First-principles data

Q: What does r2SCAN give for the fluorine-on-oxygen substitutional defect in InGaZnO4 (amorphous, low density, 4.75 g/cm³) (charge -1, as a fluoride ion, with two electrons trapped near it, with F bonded to Zn at 2.02 Å, Zn at 2.20 Å, In at 2.31 Å) (remark: a learned potential made the glass)?
A: The highest harmonic wavenumber of the defect with the host atoms frozen is 325 cm^-1 and the Bader charge on that F atom is -0.80 e.